First-principles data

At the rev-vdW-DF2 level, the band of the O-H stretch of OH bonded to two Al (the lower in wavenumber of 2 such; one mode per cell) at the reacting site before the step O-H* + Si(nPr)Cl3 → O-Si(nPr)Cl2* + HCl on (0001)-oriented α-Al2O3 with a hydroxylated surface (15.3 bridging OH sites/nm²) (cell area 1.4 nm²) shows a bond length averaged over the stretching bonds of 0.972 angstrom.
At the r2SCAN ΔSCF on r2SCAN+rVV10 geometries level, a Si atom (in ClH2Si; bonded to 2 H and Cl, and to F of the surface) of reacted SiH2Cl2 (split into ClFH2Si (with F from the slab, with no bond to the surface) and Cl (on Al)) on AlN(10-10), with one F on each top Al and one H on each top N (coverage 1.08 per nm²) (remark: its lab check passed, but had no case like this; other products may be lower) shows a binding energy Eb of the silicon 2p3/2 level with respect to the vacuum level of the surface without adsorbates (calibrated to one measured line) of 109.03 eV.
At the DD-PBE0 on HSE06 geometries level, a Ge dopant on a Ga site paired with a Ca dopant on a Ga site in alpha-GaN (charge +1, spin 1/2, about C1 symmetry, nucleus: Ga with 4 N at 1.92 to 1.98 Å, 1.98 Å from the atom with the most spin) shows a CQ(⁶⁹Ga) of 25.3 MHz and a local spin population from Voronoi analysis of -0.005 electrons.
According to DFT-r2SCAN, an O atom (bonded to 2 In and 1 Zn; 2.88 Å from the defect) at two interstitial H from a split H2 (charge 0; as one H on metal and a hydroxyl; the metals nearest to either H are Zn at 1.6 Å, Zn at 2.5 Å, In at 2.6 Å, In at 2.6 Å and In at 2.8 Å) in non-crystalline In–Ga–Zn oxide with [In]:[Ga]:[Zn] = 1:1:2 (remark: such values missed their lab check; a learned potential made the glass) has a ¹⁷O C_Q of 6.17 MHz and an asymmetry parameter η of the electric field gradient tensor of 0.25.